[DFT-PBEsol] silicon (Fd3̄m, cubic), ordered alloy with As substituting for 1 of 8 Si atoms, neutral Si7As cell of symmetry P-43m, in shear on (111) along [11-2], other stresses relaxed: τ_true at shear strain γ = 1.4% = 0.34 GPa, τ_true at shear strain γ = 3.5% = 0.72 GPa, τ_true at shear strain γ = 7% = 1.23 GPa, τ_true at shear strain γ = 10.5% = 1.78 GPa, τ_true at shear strain γ = 14% = 2.11 GPa, τ_true at shear strain γ = 17.5% = 2.67 GPa
[DFT-PBEsol] gallium(III) nitride (P6₃mc, hexagonal), wurtzite structure, in shear on (11-22) along [-1-123], other stresses relaxed: τ_true at shear strain γ = 21% = 18.7 GPa, τ_true at shear strain γ = 24.5% = 19.6 GPa, τ_true at shear strain γ = 26.2% = 19.6 GPa, τ_true at shear strain γ = 28% = 19.6 GPa, τ_true at shear strain γ = 31.5% = 18.4 GPa
[DFT (r2SCAN)] lithium tantalate (R3c, rhombohedral), LiNbO3-type structure, in shear on (0001) along [2-1-10], other stresses relaxed: τ_true at shear strain γ = 15.8% = 9.35 GPa, τ_true at shear strain γ = 17.5% = 8.67 GPa
[DFT-PBEsol] titanium disilicide (Fddd, orthorhombic), C54 structure, axes b < a < c, in shear on (001) along [100], other stresses relaxed: τ_true at shear strain γ = 21% = 14.8 GPa, τ_true at shear strain γ = 24.5% = 15.4 GPa, τ_true at shear strain γ = 26.2% = 15.1 GPa, τ_true at shear strain γ = 28% = 14.6 GPa
[DFT-PBEsol] palladium (Fm3̄m, cubic), in shear on (111) along [1-10], other stresses relaxed: τ_true at shear strain γ = 1.4% = 0.51 GPa, τ_true at shear strain γ = 3.5% = 1.21 GPa, τ_true at shear strain γ = 7% = 1.97 GPa, τ_true at shear strain γ = 10.5% = 2.33 GPa, τ_true at shear strain γ = 14% = 2.67 GPa, τ_true at shear strain γ = 16.5% = 2.84 GPa
[RPBE] C (Fd-3m), in shear on (001) along [110], other stresses relaxed (remark: past the first instability in r2SCAN): τ_true at shear strain γ = 21% = 85.6 GPa, τ_true at shear strain γ = 21.9% = 84.0 GPa
[DFT-PBEsol] tantalum metal (Im3̄m, cubic), in shear on (112) along [11-1], other stresses relaxed: τ_true at shear strain γ = 35% = 14.2 GPa, τ_true at shear strain γ = 38.5% = 14.7 GPa, τ_true at shear strain γ = 42% = 14.8 GPa, τ_true at shear strain γ = 45.5% = 14.5 GPa
[RPBE] ruthenium metal (P6₃/mmc, hexagonal), in shear on (10-10) along [0001], other stresses relaxed: τ_true at shear strain γ = 1.4% = 2.50 GPa, τ_true at shear strain γ = 3.5% = 6.17 GPa, τ_true at shear strain γ = 7% = 11.8 GPa, τ_true at shear strain γ = 10.5% = 15.5 GPa, τ_true at shear strain γ = 12.2% = 16.5 GPa, τ_true at shear strain γ = 13.4% = 16.9 GPa
[RPBE] indium(III) phosphide (F4̄3m, cubic), in shear on (001) along [100], other stresses relaxed: τ_true at shear strain γ = 1.4% = 0.56 GPa, τ_true at shear strain γ = 3.5% = 1.39 GPa, τ_true at shear strain γ = 7% = 2.79 GPa, τ_true at shear strain γ = 10.5% = 4.15 GPa, τ_true at shear strain γ = 14% = 5.46 GPa, τ_true at shear strain γ = 17.5% = 6.71 GPa
[RPBE] molybdenum (Im3̄m, cubic), under a constant hydrostatic pressure of 8 GPa, in shear on (112) along [-1-11], other stresses relaxed, stress and strain counted from the hydrostatic state: τ_true at shear strain γ = 19.2% = 15.9 GPa, τ_true at shear strain γ = 21% = 15.3 GPa
[RPBE] Ge (Fd-3m), ordered alloy with Si on 1 of 2 Ge sites, neutral GeSi cell of symmetry F-43m, in shear on (111) along [11-2], other stresses relaxed: τ_true at shear strain γ = 35% = 6.18 GPa
[RPBE] silicon carbide (P6₃mc, hexagonal), 4H polytype, in shear on (11-22) along [-1-123], other stresses relaxed: τ_true at shear strain γ = 21% = 26.8 GPa, τ_true at shear strain γ = 24.5% = 29.1 GPa, τ_true at shear strain γ = 28% = 30.4 GPa, τ_true at shear strain γ = 31.5% = 30.8 GPa, τ_true at shear strain γ = 33.2% = 30.7 GPa
[DFT (r2SCAN)] platinum (Fm3̄m, cubic), in shear on (001) along [110], other stresses relaxed (remark: a lower, probably false magnetic state was set aside; sensitive to the electronic smearing; past the first instability in r2SCAN): τ_true at shear strain γ = 17.5% = 3.72 GPa
[DFT-PBEsol] gallium(III) arsenide (F4̄3m, cubic), ordered alloy with Mg substituting for 1 of 8 Ga atoms, neutral Ga7MgAs8 cell of symmetry F-43m, in shear on (111) along [11-2], other stresses relaxed: τ_true at shear strain γ = 21% = 3.57 GPa, τ_true at shear strain γ = 24.5% = 3.79 GPa, τ_true at shear strain γ = 26.2% = 3.83 GPa, τ_true at shear strain γ = 28% = 3.79 GPa, τ_true at shear strain γ = 31.5% = 3.49 GPa
[DFT (r2SCAN)] aluminum nitride (P6₃mc, hexagonal), ordered alloy with Y substituting for 1 of 2 Al atoms, wurtzite structure, neutral AlYN2 cell of symmetry P3m1, Y fills whole (0001) planes, in shear on (10-10) along [-12-10], other stresses relaxed: τ_true at shear strain γ = 15.7% = 5.44 GPa, τ_true at shear strain γ = 17.5% = 5.36 GPa, τ_true at shear strain γ = 21% = 4.35 GPa
[RPBE] MgO (Fm-3m), in shear on (110) along [001], other stresses relaxed: τ_true at shear strain γ = 1.4% = 1.94 GPa, τ_true at shear strain γ = 3.5% = 4.84 GPa, τ_true at shear strain γ = 7% = 9.66 GPa, τ_true at shear strain γ = 10.5% = 14.4 GPa, τ_true at shear strain γ = 14% = 19.2 GPa, τ_true at shear strain γ = 17.5% = 23.8 GPa
[DFT-PBEsol] silicon nitride (P6₃/m, hexagonal), β-Si3N4-type structure, in shear on (01-10) along [0001], other stresses relaxed: τ_true at shear strain γ = 21% = 17.3 GPa, τ_true at shear strain γ = 22.8% = 17.8 GPa, τ_true at shear strain γ = 23.6% = 17.6 GPa
[DFT-PBEsol] ruthenium aluminide (Pm3̄m, cubic), in shear on (112) along [11-1], other stresses relaxed (remark: past the first instability in r2SCAN): τ_true at shear strain γ = 21% = 19.4 GPa, τ_true at shear strain γ = 24.5% = 20.5 GPa, τ_true at shear strain γ = 28% = 20.7 GPa, τ_true at shear strain γ = 31.5% = 19.9 GPa
[DFT (r2SCAN)] Ir (Fm-3m), in shear on (001) along [110], other stresses relaxed: τ_true at shear strain γ = 1.4% = 3.88 GPa, τ_true at shear strain γ = 3.5% = 9.57 GPa, τ_true at shear strain γ = 7% = 18.3 GPa
[RPBE] aluminum (Fm3̄m, cubic), under a constant hydrostatic pressure of 8 GPa, in shear on (111) along [11-2], other stresses relaxed, stress and strain counted from the hydrostatic state: τ_true at shear strain γ = 1.4% = 0.57 GPa, τ_true at shear strain γ = 3.5% = 1.39 GPa, τ_true at shear strain γ = 7% = 2.65 GPa, τ_true at shear strain γ = 10.5% = 3.46 GPa, τ_true at shear strain γ = 14% = 3.98 GPa
[RPBE] nickel monoaluminide (Pm3̄m, cubic), in shear on (123) along [11-1], other stresses relaxed: τ_true at shear strain γ = 1.4% = 0.64 GPa, τ_true at shear strain γ = 3.5% = 1.67 GPa, τ_true at shear strain γ = 7% = 3.48 GPa, τ_true at shear strain γ = 10.5% = 5.26 GPa, τ_true at shear strain γ = 14% = 6.80 GPa, τ_true at shear strain γ = 17.5% = 8.08 GPa
[RPBE] nickel (Fm3̄m, cubic), in shear on (001) along [100], other stresses relaxed: τ_true at shear strain γ = 1.4% = 1.67 GPa, τ_true at shear strain γ = 3.5% = 4.08 GPa, τ_true at shear strain γ = 7% = 7.47 GPa, τ_true at shear strain γ = 10.5% = 9.43 GPa, τ_true at shear strain γ = 12.2% = 9.73 GPa, τ_true at shear strain γ = 14% = 9.55 GPa
[RPBE] boron nitride (F4̄3m, cubic), in shear on (111) along [11-2], other stresses relaxed: τ_true at shear strain γ = 1.4% = 4.60 GPa, τ_true at shear strain γ = 3.5% = 11.2 GPa, τ_true at shear strain γ = 7% = 21.4 GPa, τ_true at shear strain γ = 10.5% = 30.5 GPa, τ_true at shear strain γ = 14% = 38.5 GPa, τ_true at shear strain γ = 17.5% = 45.4 GPa
[RPBE] cerium dioxide (Fm3̄m, cubic), fluorite-type structure, in shear on (111) along [11-2], other stresses relaxed: τ_true at shear strain γ = 1.4% = 0.97 GPa, τ_true at shear strain γ = 3.5% = 2.40 GPa, τ_true at shear strain γ = 7% = 4.57 GPa, τ_true at shear strain γ = 10.5% = 6.46 GPa, τ_true at shear strain γ = 14% = 8.03 GPa, τ_true at shear strain γ = 17.5% = 9.26 GPa